formula & system & theory & remark & quadrupole coupling C_Q of ²H [MHz] & field-gradient asymmetry η \\
\hline
InGaZnO$_{4}$ in the amorphous state & H atom (neighbours Ga at 1.69 Å (which has 4 O), In at 2.23 Å (5 O); nearest O at 2.52 and 2.54 Å) at an O vacancy holding one H (charge +1; as H on metal; the missing O was bonded to 2 In, 1 Ga and 1 Zn; nearest metals Ga at 2.0 Å, In at 2.3 Å, Zn at 2.3 Å, In at 2.4 Å and Zn at 3.3 Å) & LAK on r2SCAN geometries & such values missed their lab check, which had only other elements; a learned potential made the glass & 0.050 & 0.38 \\